{"formula": "a Ge dangling bond (backed by three Ge) near the interface of GeO2 on Ge(001)", "case": "0.9 Å into the Ge from interface 1, total charge 0, reaction: Ge-F + H2O → Ge-OH + HF", "xc": "r²SCAN + transition-state theory with a kT/h prefactor", "remark": "one path at one site in one model; HSE06 and r2SCAN have different tops; not checked against measurements", "log10 of the ZPE-corrected forward rate constant in s⁻¹ at 125 °C": 1.4, "log10 of the ZPE-corrected forward rate constant in s⁻¹ at 400 °C": 6.4, "log10 of the ZPE-corrected reverse rate constant in s⁻¹ at 125 °C": 3.8, "log10 of the ZPE-corrected reverse rate constant in s⁻¹ at 400 °C": 7.7}